Simulation summary

Co$_2$V$_2$O$_5$(SeO$_3$)$_2$ (P2$_1$/m), (10-2)-oriented surface, terminated by 2 O (out of V$_2$O$_2$) over O, 2 V (out of V$_2$O$_2$), 4 O, Co$_2$O, Se, O, O$_2$Se, O$_2$Se, O, Se, Co$_2$O, 4 O and V$_2$O$_2$ by r²SCAN+U -> surface energy γ 0.44 J m⁻²
CaFe2O(BO3)2 (R32), (10-14) surface, ending in O over Fe by r²SCAN+U -> surface energy γ 0.69 J m⁻²